Q: What does MACE-MPA-0 (machine-learned potential) give for AlInO3 (R3c)?
A: The C44 is 84.41 GPa, the Poisson's ratio ν_H in the Hill approximation is 0.269, the polycrystalline longitudinal sound velocity is 6.955 km/s, the speed of sound (shear waves, polycrystal) is 3.909 km/s and the Debye temperature from elastic constants is 590.3 K.

Task: estimate the r²SCAN result for Au.
Answer: C44 29.30 GPa, Poisson's ratio ν_H in the Hill approximation 0.436, polycrystalline longitudinal sound velocity 3.140 km/s, speed of sound (shear waves, polycrystal) 1.054 km/s and Debye temperature from elastic constants 136.7 K
Experiment gives it a C44 of 40 GPa (single crystal), a Poisson's ratio of 0.44 (annealed), a longitudinal speed of sound of 3240 m/s (293 K, hard drawn), a transverse speed of sound of 1200 m/s, or 1.2 km/s (293 K, hard-drawn) and a Debye temperature of 165 K (fcc, 0 K, calorimetric).

Task: estimate the GGA-PBEsol result for GaCaLiP2 (I-4m2, #119).
Answer: C44 -4.29 GPa

Task: estimate the MACE-MPA-0+D3(BJ) (machine-learned potential) result for tetragonal HfO2.
Answer: C44 11.10 GPa and Poisson's ratio ν_H in the Hill approximation 0.360
In experiments on HfO2 (phase not stated), the Poisson's ratio is 0.2.

Q: What does PET-MAD-S 1.6+D3(BJ) (machine-learned potential) give for ordered Sn1.5Si1.5N4 (P-6, #174)?
A: The C44 is 58.89 GPa, the Poisson's ratio ν_H in the Hill approximation is 0.284, the hardness (Vickers, empirical estimate) is 10.17 GPa, the polycrystalline longitudinal sound velocity is 6.652 km/s, the speed of sound (shear waves, polycrystal) is 3.655 km/s and the Debye temperature from elastic constants is 515.9 K.

Q: What does EAM (force field) give for Cu6Au (R-3m, #166)?
A: The C44 is 27.05 GPa, the Poisson's ratio ν_H in the Hill approximation is 0.404, the polycrystalline longitudinal sound velocity is 3.844 km/s, the speed of sound (shear waves, polycrystal) is 1.540 km/s and the Debye temperature from elastic constants is 221.9 K.

Task: estimate the PET-MAD-S 1.6 (machine-learned potential) result for GaIn6Te6Se (R3m, #160).
Answer: C44 18.98 GPa

Q: What does EAM (force field) give for CuCoTi2 (P4/mmm, #123)?
A: The C44 is 86.21 GPa, the Poisson's ratio ν_H in the Hill approximation is 0.378, the polycrystalline longitudinal sound velocity is 5.134 km/s, the speed of sound (shear waves, polycrystal) is 2.273 km/s and the Debye temperature from elastic constants is 313.7 K.